First-principles data

Pb2TiNbO6 in P4/mmm, #123, -4.5% uniaxial strain along [110] by PW91 (remark: doubtful) -> strain energy per atom 15.09 meV/atom
NiCu in P-6m2, #187 by GGA-PBEsol -> mean atomic volume 10.8 Å^3/atom
MgZrTiO5 in Amm2, #38, +3% shear strain between [100] and [010] by HSE -> calculated E_gap 4.72 eV
Nb2Cr2CN in P4mm, #99, -1.5% uniaxial strain along [100] by GGA-PBEsol -> c lattice constant 7.231 Å, crystallographic density Dx 7.939 g cm⁻³, nearest-neighbor distance averaged over all atoms 2.041 Å, d_min(N–first shell) 1.977 Å, distance from N to its farthest first-shell neighbor 2.261 Å, mean transverse strain ε_trans 0.401 %